crystal  symmetry  theory  result
NaPSr  P-62m  r²SCAN  electron effective mass m* 0.35 m_0
BiNaZn  P4/nmm  PBEsol, Reuss's bound at 300 K  PBEsol Reuss bulk modulus KR at room temperature 25 GPa
H2RuZn  R-3m  r²SCAN  E_form 0.12 eV atom⁻¹
InPt2Sb  Pmma  r²SCAN  theoretical density 12.75 g cm⁻³; energy relative to the most stable decomposition products -7 meV atom⁻¹; energy of cohesion 4.65 eV atom⁻¹; density of states at the Fermi level 0.33 per eV per atom